| compound | space group | system | functional | remark | result |
|---|---|---|---|---|---|
| Ir | Fm-3m | in uniaxial strain normal to (110), lateral lattice held | RPBE | not checked against measurements; in r2SCAN an instability sets in before the peak | theoretical strength in uniaxial strain, taken at the first true-stress peak 40.4 GPa; engineering tensile strain at peak stress 15 % |
| Ga2O3 | C2/m | β-gallia-type structure, axes b < c < a, β = 104°, in uniaxial strain normal to (100), lateral lattice held | HSE06 on r2SCAN geometries | not checked against measurements; in r2SCAN an instability sets in before the peak | estimated ideal uniaxial strength with fixed lateral dimensions (stress at the r2SCAN peak strain) 13.6 GPa |